formula, space group, system, theory, remark, result
PdTiGe, P-6m2, "Ti(Pd)[0] center, vs. pure elements, 36 atoms/cell", WC, doubtful: it includes the strain energy of another functional's geometry, formation enthalpy 1.2 eV
AlB2P3, Pmm2, "neutral P vacancy (next to 4 B), 48-atom cell, from the pure elements", LDA, doubtful: it includes the strain energy of another functional's geometry, formation enthalpy 4.9 eV
Zn3Au4Ni, P4/mmm, -, PET-OMat-S (machine-learned potential), -, average volume per atom 16 Å^3/atom
SrRa2Po3, P-3m1, -, TM, -, hole eff. mass (directional harmonic avg.) 0.328 mₑ
Al4GaAsSb4, R3m, -, HSE06, -, conduction-band effective mass 0.07 mₑ
TiMo2NbS8, Imm2, "neutral S vacancy (site 3 of 4), 24-atom cell, from the pure elements", r2SCAN, doubtful: it includes the strain energy of another functional's geometry, formation enthalpy 3.3 eV
Al5Ni2CoRu2, P4/mmm, -, PBEsol, -, magnetic moment 0.0 μB per atom
Ti2Zr4Ge3, Amm2, -, OFR2, doubtful: it includes the strain energy of another functional's geometry, E_form -0.6 eV/atom